Relaxed structures from a DFT study of interstitial O near the interface of amorphous HfO2 on amorphous In3GaZn2O8

They can include metastable forms and reference structures, such as a clean host or a free molecule. Learned potentials proposed many of the starting structures, and made any amorphous part.

A periodic cell (Ga10Hf40In30O161Zn20, charge +2), relaxed in r2SCAN:
261
Lattice="11 0 0 0 11 0 0 0 26.6804" pbc="T T T"
O 7.903 0.945 0.002
In 1.701 9.217 0.235
O 4.33 5.714 0.346
O 4.994 0.072 0.504
O 3.442 8.235 0.722
Ga 0.862 4.038 0.806
In 9.643 1.837 0.931
Zn 5.015 1.94 1.017
O 10.555 5.392 0.951
O 0.378 7.805 1.15
O 6.99 5.321 1.428
Zn 6.907 7.407 1.419
O 7.445 9.62 1.435
O 8.857 7.322 1.602
In 1.948 0.945 1.799
In 9.609 9.384 1.762
In 4.834 9.493 1.859
O 0.687 10.252 1.893
Zn 7.186 0.481 2.006
O 0.584 2.562 2.01
O 1.935 5.011 2.074
In 3.649 6.509 2.121
In 8.868 5.265 2.335
O 9.201 0.419 2.447
O 3.534 2.213 2.37
O 6.364 2.32 2.447
Zn 5.853 4.165 2.406
Ga 0.713 6.442 2.404
O 9.115 3.204 2.779
O 5.384 7.633 2.783
O 3.123 10.453 2.896
Zn 2.996 3.802 3.345
O 2.09 7.349 3.292
O 5.787 10.748 3.344
O 4.564 5.03 3.5
Zn 4.285 0.914 3.702
O 10.523 5.856 3.689
In 1.528 9.283 3.656
Zn 7.65 2.436 3.887
O 10.234 9.113 3.883
In 10.916 3.422 4.03
O 7.891 5.679 4.251
In 9.875 0.139 4.434
O 0.494 1.362 4.663
In 5.791 6.587 4.659
In 9.277 7.378 4.679
O 7.907 0.695 4.904
O 1.872 3.788 4.965
O 7.309 8.112 4.993
In 6.576 9.969 5.073
O 3.767 1.503 5.413
O 7.027 3.146 5.614
O 9.745 3.725 5.71
O 3.85 6.934 5.662
O 1.845 9.34 5.697
Ga 8.051 4.706 5.867
In 1.877 1.842 6.181
O 4.792 9.757 6.244
In 2.649 5.324 6.269
O 6.261 5.507 6.381
Ga 3.377 8.534 6.421
O 10.158 7.721 6.528
O 9.758 10.8 6.675
O 8.788 9.755 6.844
Ga 4.323 0.451 6.854
In 7.719 1.562 6.858
Zn 5.488 3.573 6.858
Zn 0.589 8.904 7.094
O 7.49 10.355 7.17
O 5.707 1.495 7.426
O 3.759 4.089 7.484
O 8.729 5.358 7.505
O 1.053 5.513 7.522
In 10.529 4.048 7.715
O 2.775 0.468 7.799
O 0.798 2.271 7.922
Ga 9.163 7.102 7.929
O 9.075 2.333 8.142
O 2.696 8.187 8.114
Zn 6.442 6.077 8.19
In 10.395 0.628 8.636
O 7.555 7.658 8.702
O 6.337 4.051 8.781
O 0.53 9.829 8.793
Zn 1.466 6.72 9.029
In 7.062 9.734 9.248
O 10.412 7.043 9.286
Zn 5.449 1.31 9.443
Zn 2.151 1.969 9.363
In 2.687 9.845 9.471
In 4.334 4.463 9.553
O 4.971 10.359 9.566
O 7.304 1.05 9.745
In 8.008 3.362 9.786
O 10.044 4.257 9.814
O 5.308 6.429 9.817
O 9.111 10.038 9.76
O 4.021 2.444 9.883
O 2.687 5.673 10.223
Ga 10.534 8.816 10.267
O 10.478 1.229 10.57
O 2.321 0.47 10.698
O 1.325 8.051 10.66
Ga 9.8 5.924 10.789
In 7.022 7.062 11.048
O 1.669 2.984 11.165
O 8.006 5.254 11.165
In 3.81 7.184 11.155
O 6.616 9.079 11.232
In 8.603 0.576 11.323
O 9.162 7.67 11.339
In 10.623 3.06 11.638
O 3.526 9.157 11.557
Ga 5.126 10.131 11.611
O 8.49 2.698 11.761
Zn 0.831 0.399 11.913
In 3.573 1.941 11.935
O 4.073 4.091 12.072
In 2.046 4.802 12.107
O 10.831 9.708 12.082
O 5.423 0.897 12.227
O 10.883 5.254 12.17
O 5.423 6.757 12.56
In 1.367 8.35 12.768
Zn 8.047 4.215 12.917
O 2.625 6.609 13.144
In 9.16 8.793 13.128
O 8.078 10.678 13.071
O 10.787 1.517 13.166
Ga 4.991 5.097 13.278
O 2.555 0.968 13.516
O 5.19 9.856 13.67
O 6.396 4.077 13.802
O 1.222 3.922 13.937
O 10.738 7.502 13.86
Zn 5.892 8.061 14.007
O 7.737 7.673 14.051
Hf 6.354 0.426 14.241
Zn 3.366 10.376 14.344
O 9.212 4.579 14.406
Hf 10.978 5.59 14.386
Zn 9.773 0.71 14.711
Hf 1.169 2.03 14.705
O 2.248 8.763 14.666
O 4.31 5.299 15.001
O 5.185 1.929 15.09
O 8.065 0.455 15.412
Hf 3.148 7.004 15.362
O 0.48 10.94 15.372
Zn 8.282 6.716 15.577
O 10.434 2.425 15.68
O 4.909 7.98 15.678
Hf 5.813 3.899 15.782
O 1.491 5.919 15.825
O 2.461 2.384 16.22
O 5.84 10.758 16.172
O 9.998 5.957 16.252
O 3.102 10.726 16.284
O 7.475 2.812 16.388
Hf 9.249 3.868 16.436
O 6.943 5.456 16.384
Hf 1.355 9.736 16.673
Hf 4.333 1.203 16.852
O 7.646 7.953 17.045
Hf 5.819 8.942 17.213
Hf 7.79 0.93 17.339
O 2.514 7.834 17.285
O 4.648 3.412 17.351
O 10.805 8.291 17.37
O 0.141 4.121 17.59
Hf 0.647 6.418 17.656
O 9.486 10.691 17.659
Hf 2.023 3.321 17.911
O 8.627 4.657 18.219
O 5.939 1.277 18.313
O 9.24 2.089 18.252
Hf 9.046 8.814 18.332
Hf 7.071 6.025 18.355
O 5.307 7.39 18.429
O 4.49 9.912 18.528
O 7.229 10.037 18.527
O 1.29 10.672 18.471
O 3.357 1.879 18.672
O 2.189 5.188 18.715
O 0.89 2.143 19.125
Hf 10.485 0.568 19.23
Hf 5.236 2.998 19.436
Hf 10.053 3.684 19.432
O 5.986 4.814 19.362
Hf 3.596 8.152 19.353
O 10.679 5.874 19.504
O 8.345 7.195 19.49
O 1.48 7.72 19.732
O 10.012 9.487 19.998
Hf 5.91 10.71 20.045
Hf 2.504 0.666 20.083
O 6.822 2.415 20.503
Hf 1.529 5.781 20.635
O 4.516 1.042 20.724
O 9.818 1.946 20.712
O 8.718 4.501 20.741
O 3.621 6.592 20.655
O 2.721 9.699 20.73
O 5.098 9.045 20.914
O 0.639 0.184 21.003
O 0.489 3.994 21.039
O 4.278 3.687 21.13
Hf 9.298 6.348 21.13
Hf 0.704 9.072 21.183
O 7.342 10.665 21.398
O 2.3 1.923 21.711
O 0.102 6.977 21.887
Hf 7.495 3.458 21.983
Hf 0.32 2.144 22.065
O 8.026 7.603 22.095
Hf 4.401 5.487 22.194
O 6.416 5.18 22.391
O 2.266 5.627 22.531
Hf 4.147 2.152 22.635
Hf 3.906 9.122 22.574
Hf 8.202 9.516 22.665
O 1.959 8.556 22.82
O 10.214 9.401 22.794
O 4.195 0.025 23.1
O 8.87 5.36 23.097
O 6.187 2.349 23.263
O 8.882 2.602 23.3
O 4.793 7.351 23.276
O 4.033 4.056 23.616
O 0.605 0.665 23.712
O 0.43 3.245 23.818
Hf 7.268 6.558 23.791
Hf 1.349 6.853 23.808
O 7.273 8.614 24.274
O 8.605 10.9 24.281
Hf 9.722 4.198 24.549
O 3.211 1.84 24.552
Hf 7.506 1.707 24.688
Hf 10.515 10.243 24.672
O 6.139 0.159 24.927
O 10.939 5.893 24.912
O 3.741 9.184 24.852
O 5.766 5.797 25.012
O 2.796 6.28 25.06
Hf 4.129 0.109 25.222
Hf 1.17 1.902 25.238
O 0.582 8.482 25.231
O 8.409 6.235 25.514
O 8.085 3.475 25.551
Hf 3.852 4.301 25.585
Hf 4.477 7.359 25.565
Hf 7.306 9.843 26.031
O 10.829 0.583 26.187
O 10.642 3.139 26.235
O 9.309 9.121 26.203
O 5.336 3.15 26.274
Zn 6.787 4.692 26.297
Hf 10.041 7.088 26.348
O 2.356 0.262 26.445
O 2.206 3.447 26.355
O 5.989 8.319 26.582

A periodic cell (Ga10Hf40In30O161Zn20, charge +2), relaxed in r2SCAN:
261
Lattice="11 0 0 0 11 0 0 0 26.6804" pbc="T T T"
O 7.902 0.951 0.006
In 1.675 9.265 0.244
O 4.338 5.752 0.321
O 5.021 0.077 0.505
Ga 0.828 4.094 0.738
O 3.421 8.269 0.689
O 10.488 5.4 0.905
In 9.636 1.845 0.962
Zn 4.956 1.945 1.055
O 0.373 7.797 1.127
O 6.99 5.371 1.412
O 7.416 9.636 1.446
Zn 6.897 7.463 1.467
O 8.844 7.358 1.603
In 9.6 9.406 1.789
O 0.559 2.633 1.927
In 4.773 9.527 1.872
O 0.661 10.233 1.89
Zn 7.154 0.507 1.979
In 1.842 0.969 1.96
O 1.925 5.077 1.967
In 3.62 6.535 2.085
In 8.864 5.26 2.326
O 3.511 2.201 2.405
O 6.389 2.341 2.43
Zn 5.874 4.176 2.372
Ga 0.707 6.465 2.404
O 9.159 0.419 2.491
O 5.318 7.662 2.739
O 9.118 3.2 2.77
O 3.088 10.44 2.923
Zn 2.985 3.843 3.284
O 2.082 7.36 3.295
O 5.744 10.819 3.339
O 4.578 5.047 3.449
O 10.494 5.898 3.662
In 1.508 9.272 3.699
Zn 4.195 0.909 3.787
Zn 7.668 2.427 3.894
O 10.257 9.11 3.896
In 10.967 3.385 4.004
O 7.889 5.616 4.235
O 0.656 1.269 4.273
In 9.89 0.135 4.52
In 5.75 6.562 4.624
In 9.242 7.378 4.635
O 7.272 8.088 4.58
O 1.832 3.97 4.792
O 7.914 0.702 4.963
In 6.587 9.936 4.985
O 3.519 1.361 5.481
O 6.998 3.166 5.616
O 9.748 3.595 5.674
O 3.842 6.932 5.654
O 1.896 9.381 5.757
Ga 8.096 4.687 5.852
In 1.551 1.089 6.217
In 2.622 5.275 6.212
O 4.862 9.732 6.269
O 6.336 5.578 6.38
O 10.632 0.024 6.517
O 9.991 7.832 6.526
Ga 3.405 8.506 6.496
O 7.963 9.509 6.624
Ga 4.314 0.423 6.86
In 7.7 1.598 6.869
Zn 5.513 3.631 6.861
Zn 0.333 9.162 6.948
O 5.676 1.505 7.408
O 3.845 4.232 7.493
O 8.83 5.311 7.457
O 1.043 5.503 7.494
O 7.822 10.512 7.556
In 10.6 3.962 7.68
O 2.809 0.268 7.884
O 0.875 2.213 7.91
Ga 9.164 7.05 7.947
O 9.104 2.319 8.133
Zn 6.385 6.085 8.205
O 2.884 8.095 8.226
In 10.331 0.562 8.58
O 6.363 4.063 8.781
O 7.574 7.564 8.807
O 0.499 9.741 8.836
Zn 1.499 6.71 8.973
Zn 2.176 1.906 9.324
O 10.438 7.011 9.286
In 7.066 9.61 9.339
Zn 5.477 1.272 9.431
In 2.65 9.758 9.508
In 4.338 4.439 9.559
O 5.057 10.331 9.651
O 7.331 1.176 9.797
In 8.024 3.341 9.791
O 10.068 4.227 9.801
O 4.032 2.406 9.863
O 5.317 6.4 9.863
O 9.096 10.004 9.861
O 2.679 5.631 10.236
Ga 10.558 8.773 10.274
O 10.507 1.189 10.537
O 2.346 0.427 10.704
O 1.368 8.001 10.682
Ga 9.832 5.889 10.78
In 7.03 6.997 11.104
In 3.793 7.165 11.134
O 1.697 2.932 11.186
O 8.039 5.214 11.19
In 8.62 0.583 11.336
O 6.65 9.023 11.347
O 9.199 7.629 11.35
In 10.65 3.04 11.591
O 3.542 9.129 11.61
Ga 5.145 10.098 11.649
O 8.549 2.689 11.797
Zn 0.846 0.389 11.89
In 3.592 1.907 11.92
O 4.085 4.047 12.086
In 2.06 4.765 12.118
O 10.873 9.68 12.094
O 10.906 5.225 12.176
O 5.44 0.875 12.267
O 5.398 6.726 12.581
In 1.378 8.317 12.787
Zn 8.064 4.183 12.938
In 9.17 8.769 13.115
O 8.151 10.693 13.118
O 10.791 1.475 13.151
O 2.605 6.566 13.187
Ga 4.994 5.063 13.288
O 2.546 0.928 13.499
O 5.205 9.842 13.703
O 6.408 4.058 13.824
O 10.738 7.477 13.877
O 1.222 3.877 13.95
O 7.742 7.645 14.038
Zn 5.894 8.034 14.008
Hf 6.349 0.426 14.261
Zn 3.37 10.344 14.343
O 9.225 4.56 14.424
Hf 10.995 5.564 14.388
Zn 9.738 0.659 14.655
Hf 1.174 1.979 14.7
O 2.246 8.745 14.683
O 4.311 5.271 15.013
O 5.18 1.922 15.108
O 8.052 0.45 15.441
Hf 3.147 6.977 15.364
O 0.458 10.922 15.372
O 10.394 2.386 15.639
Zn 8.294 6.712 15.575
O 4.908 7.956 15.683
Hf 5.804 3.892 15.801
O 1.496 5.891 15.838
O 2.441 2.354 16.218
O 5.825 10.75 16.183
O 9.999 5.946 16.263
O 3.09 10.717 16.275
O 7.466 2.81 16.413
Hf 9.244 3.858 16.444
O 6.951 5.448 16.384
Hf 1.349 9.722 16.677
Hf 4.323 1.183 16.863
O 7.645 7.95 17.039
Hf 5.813 8.934 17.21
O 2.502 7.824 17.288
Hf 7.786 0.929 17.358
O 4.611 3.406 17.356
O 10.799 8.29 17.37
O 0.142 4.088 17.569
Hf 0.65 6.419 17.658
O 9.48 10.695 17.673
Hf 2.036 3.315 17.907
O 9.256 2.098 18.237
O 8.634 4.661 18.224
O 5.932 1.272 18.322
Hf 7.065 6.04 18.346
Hf 9.041 8.815 18.335
O 5.311 7.386 18.437
O 4.482 9.906 18.518
O 7.222 10.028 18.525
O 1.287 10.667 18.471
O 3.352 1.86 18.672
O 2.179 5.182 18.712
O 0.898 2.141 19.126
Hf 10.491 0.566 19.237
O 5.994 4.799 19.328
Hf 5.224 2.989 19.446
Hf 10.073 3.681 19.439
Hf 3.591 8.152 19.364
O 10.68 5.865 19.491
O 8.346 7.193 19.485
O 1.479 7.718 19.733
O 10.008 9.486 19.999
Hf 5.897 10.7 20.043
Hf 2.499 0.667 20.095
O 6.825 2.437 20.501
Hf 1.529 5.78 20.638
O 3.619 6.576 20.642
O 4.518 1.047 20.725
O 9.825 1.947 20.707
O 8.722 4.496 20.73
O 2.716 9.7 20.73
O 5.085 9.042 20.913
O 0.636 0.181 21.009
O 0.492 3.995 21.04
O 4.272 3.696 21.126
Hf 9.292 6.347 21.133
Hf 0.697 9.072 21.19
O 7.341 10.674 21.38
O 2.295 1.926 21.715
O 0.095 6.98 21.876
Hf 7.493 3.48 21.99
Hf 0.317 2.144 22.083
O 8.03 7.615 22.085
Hf 4.392 5.499 22.206
O 6.408 5.199 22.369
O 2.257 5.64 22.533
Hf 4.142 2.158 22.645
Hf 3.897 9.14 22.586
Hf 8.2 9.53 22.654
O 1.952 8.565 22.82
O 10.211 9.409 22.793
O 4.189 0.043 23.104
O 8.851 5.359 23.079
O 6.186 2.364 23.257
O 8.882 2.606 23.292
O 4.786 7.368 23.265
O 4.03 4.059 23.614
O 0.598 0.674 23.725
O 0.427 3.253 23.813
Hf 7.255 6.578 23.782
Hf 1.339 6.866 23.816
O 7.254 8.638 24.252
O 8.592 10.914 24.27
Hf 9.718 4.201 24.544
O 3.204 1.847 24.553
Hf 7.5 1.718 24.685
Hf 10.498 10.253 24.681
O 3.739 9.206 24.841
O 6.125 0.185 24.924
O 10.922 5.906 24.902
O 5.75 5.804 24.984
O 2.793 6.302 25.048
Hf 4.112 0.128 25.244
O 0.566 8.5 25.227
Hf 1.166 1.899 25.266
O 8.049 3.501 25.522
O 8.39 6.266 25.489
Hf 3.847 4.326 25.582
Hf 4.473 7.384 25.564
Hf 7.285 9.857 26.02
O 10.819 0.576 26.201
O 10.603 3.13 26.202
O 9.284 9.143 26.205
O 5.301 3.175 26.325
O 2.171 3.502 26.295
Zn 6.773 4.726 26.29
Hf 10.021 7.111 26.343
O 2.36 0.313 26.495
O 6.003 8.322 26.564

A periodic cell (Ga10Hf40In30O161Zn20, charge +2), relaxed in r2SCAN:
261
Lattice="11 0 0 0 11 0 0 0 26.6804" pbc="T T T"
O 7.895 0.955 0.013
O 4.336 5.756 0.331
In 1.695 9.277 0.261
O 5.031 0.049 0.516
Ga 0.833 4.109 0.728
O 3.441 8.27 0.715
O 10.495 5.414 0.908
In 9.626 1.857 0.954
Zn 4.954 1.918 1.056
O 0.378 7.806 1.131
O 6.988 5.363 1.419
Zn 6.904 7.454 1.45
O 7.425 9.639 1.462
O 8.845 7.366 1.617
In 9.617 9.416 1.803
O 0.537 2.659 1.903
In 4.783 9.521 1.918
O 0.678 10.225 1.911
O 1.927 5.057 1.999
Zn 7.175 0.484 2.051
In 1.805 0.985 2.053
In 3.647 6.523 2.11
In 8.862 5.282 2.335
O 3.506 2.199 2.408
Zn 5.876 4.153 2.37
Ga 0.719 6.468 2.399
O 9.187 0.431 2.49
O 6.364 2.307 2.463
O 9.092 3.219 2.763
O 5.369 7.65 2.771
O 3.098 10.442 2.953
Zn 2.998 3.833 3.32
O 2.102 7.348 3.289
O 5.77 10.771 3.396
O 4.59 5.033 3.461
O 10.508 5.897 3.666
In 1.523 9.255 3.72
Zn 4.244 0.912 3.774
Zn 7.673 2.419 3.909
O 10.25 9.124 3.909
In 10.961 3.438 3.96
O 0.684 1.324 4.187
O 7.894 5.652 4.253
In 9.929 0.163 4.554
In 5.782 6.571 4.655
In 9.252 7.395 4.675
O 7.926 0.694 4.922
O 1.847 3.882 4.862
O 7.284 8.106 4.891
In 6.581 9.96 5.129
O 3.569 1.423 5.456
O 7.051 3.128 5.648
O 9.791 3.648 5.659
O 3.876 6.891 5.687
O 1.879 9.214 5.753
Ga 8.111 4.668 5.85
In 1.597 1.39 6.159
In 2.637 5.266 6.229
O 4.757 9.742 6.258
O 6.314 5.503 6.387
O 10.884 0.134 6.457
O 9.958 7.911 6.548
Ga 3.392 8.459 6.515
Ga 4.275 0.438 6.856
In 7.688 1.5 6.91
Zn 5.524 3.597 6.856
Zn 0.343 9.213 6.939
O 8.678 10.531 7.123
O 7.243 10.17 7.229
O 5.641 1.543 7.393
O 8.824 5.339 7.449
O 3.845 4.192 7.498
O 1.059 5.557 7.5
In 10.592 4.016 7.682
O 2.768 0.36 7.872
O 0.894 2.341 7.912
Ga 9.164 7.081 7.941
O 9.095 2.365 8.114
Zn 6.407 6.069 8.196
O 2.902 8.097 8.272
In 10.293 0.547 8.515
O 6.352 4.054 8.791
O 7.567 7.559 8.793
O 0.494 9.756 8.843
Zn 1.48 6.746 8.994
Zn 2.164 1.929 9.319
O 10.428 7.017 9.291
In 7.048 9.655 9.273
Zn 5.454 1.279 9.416
In 2.661 9.817 9.468
In 4.335 4.444 9.565
O 4.98 10.349 9.643
O 7.322 1.071 9.681
In 8.032 3.36 9.754
O 10.067 4.254 9.799
O 5.314 6.398 9.841
O 4.029 2.417 9.877
O 9.066 9.975 9.862
O 2.671 5.642 10.235
Ga 10.541 8.787 10.264
O 10.486 1.185 10.487
O 2.333 0.449 10.704
O 1.339 7.982 10.68
Ga 9.822 5.901 10.793
In 7.031 7.023 11.069
In 3.796 7.191 11.092
O 1.686 2.942 11.183
O 8.028 5.224 11.183
In 8.593 0.563 11.284
O 6.615 9.043 11.285
O 9.188 7.631 11.359
In 10.633 3.034 11.553
O 3.504 9.135 11.624
Ga 5.116 10.108 11.626
O 8.511 2.673 11.739
Zn 0.818 0.398 11.857
In 3.59 1.919 11.923
O 4.077 4.06 12.082
In 2.052 4.776 12.116
O 10.882 9.683 12.087
O 5.446 0.883 12.246
O 10.894 5.216 12.179
O 5.394 6.744 12.557
In 1.389 8.324 12.782
Zn 8.061 4.174 12.913
O 10.786 1.489 13.128
In 9.175 8.778 13.116
O 8.151 10.705 13.094
O 2.594 6.569 13.198
Ga 4.996 5.082 13.272
O 2.556 0.942 13.504
O 5.2 9.852 13.689
O 6.406 4.067 13.807
O 10.739 7.48 13.871
O 1.226 3.883 13.952
O 7.736 7.678 14.047
Zn 5.883 8.042 13.992
Hf 6.351 0.427 14.245
Zn 3.369 10.348 14.34
O 9.219 4.555 14.409
Hf 10.991 5.565 14.383
Zn 9.732 0.669 14.63
Hf 1.178 1.983 14.689
O 2.241 8.753 14.687
O 4.318 5.28 15.004
O 5.181 1.923 15.094
O 8.054 0.436 15.43
Hf 3.142 6.978 15.357
O 0.455 10.933 15.362
O 10.384 2.39 15.621
Zn 8.29 6.719 15.566
O 4.903 7.963 15.673
Hf 5.804 3.894 15.784
O 1.491 5.893 15.839
O 2.434 2.359 16.213
O 5.826 10.755 16.176
O 9.991 5.945 16.255
O 3.088 10.726 16.275
O 7.465 2.804 16.399
Hf 9.236 3.861 16.437
O 6.96 5.442 16.376
Hf 1.346 9.727 16.669
Hf 4.327 1.19 16.856
O 7.64 7.946 17.04
Hf 5.809 8.935 17.202
Hf 7.785 0.925 17.347
O 4.619 3.404 17.345
O 2.497 7.828 17.287
O 10.795 8.292 17.365
O 0.136 4.087 17.563
Hf 0.649 6.424 17.656
O 9.479 10.695 17.672
Hf 2.03 3.317 17.903
O 9.255 2.099 18.229
O 8.63 4.66 18.224
O 5.934 1.272 18.319
Hf 7.062 6.044 18.339
Hf 9.039 8.815 18.335
O 5.306 7.385 18.428
O 4.482 9.904 18.515
O 7.22 10.028 18.519
O 1.286 10.67 18.466
O 3.353 1.865 18.669
O 2.175 5.183 18.71
O 0.897 2.142 19.122
Hf 10.49 0.566 19.235
O 5.992 4.8 19.321
Hf 5.224 2.989 19.443
Hf 10.072 3.681 19.437
Hf 3.587 8.151 19.361
O 10.677 5.866 19.489
O 8.341 7.192 19.485
O 1.476 7.719 19.733
O 10.008 9.486 19.998
Hf 5.897 10.696 20.04
Hf 2.501 0.668 20.092
O 6.826 2.445 20.499
Hf 1.526 5.782 20.639
O 3.617 6.576 20.641
O 4.52 1.045 20.724
O 9.827 1.947 20.703
O 8.725 4.497 20.733
O 2.716 9.701 20.727
O 5.084 9.041 20.911
O 0.637 0.182 21.007
O 0.494 3.994 21.037
O 4.276 3.696 21.128
Hf 9.288 6.351 21.136
Hf 0.697 9.074 21.192
O 7.339 10.675 21.379
O 2.298 1.925 21.714
O 0.094 6.983 21.875
Hf 7.491 3.487 21.993
Hf 0.32 2.143 22.084
O 8.03 7.623 22.089
Hf 4.391 5.5 22.207
O 6.407 5.206 22.371
O 2.256 5.645 22.535
Hf 4.143 2.157 22.649
Hf 3.9 9.139 22.588
Hf 8.202 9.537 22.66
O 1.955 8.567 22.82
O 10.213 9.415 22.798
O 4.186 0.04 23.11
O 8.846 5.367 23.084
O 6.187 2.365 23.258
O 8.883 2.61 23.288
O 4.793 7.369 23.268
O 4.034 4.061 23.615
O 0.602 0.678 23.732
O 0.433 3.254 23.809
Hf 7.25 6.589 23.788
Hf 1.344 6.871 23.822
O 7.252 8.651 24.256
O 8.594 10.922 24.275
Hf 9.727 4.199 24.536
O 3.212 1.851 24.559
Hf 7.502 1.719 24.688
Hf 10.502 10.257 24.691
O 6.122 0.194 24.931
O 10.919 5.915 24.899
O 3.738 9.203 24.85
O 5.748 5.802 24.993
O 2.797 6.307 25.052
O 0.573 8.507 25.239
Hf 4.108 0.126 25.255
Hf 1.173 1.898 25.279
O 8.053 3.505 25.519
O 8.385 6.285 25.498
Hf 3.858 4.328 25.585
Hf 4.475 7.387 25.58
Hf 7.283 9.871 26.034
O 10.818 0.58 26.208
O 10.602 3.138 26.192
O 9.283 9.15 26.214
O 2.17 3.523 26.282
Zn 6.785 4.73 26.291
Hf 10.025 7.122 26.342
O 5.303 3.178 26.35
O 2.361 0.32 26.5
O 6.02 8.315 26.568
